Computed values

A two-dimensional structure of MoTe2 (parallel-stacked bilayer with Te in the hollow position) was studied in LDA (remark: doubtful), where its ionization potential equals 5.0 eV.
Within LDA+SOC, a two-dimensional structure of WSSe (remark: doubtful) is found to have an ionization potential of 5.8 eV.
A sheet of InGaSSe (two layers, parallel, Se over In) was studied in HSE06+D3(BJ) (remark: doubtful), where its ionization potential equals 6.6 eV.